Simulation summary

r2SCAN+rVV10 with HSE06 band edges run on AlYSr2Te5 (space group #36), Zr-for-Y substitution (Zr_{Y}) (remark: further charges may be stable) finished: (+/0) level relative to the valence band maximum = 1.17 eV, (+/0) level's depth below the conduction band minimum = 0.60 eV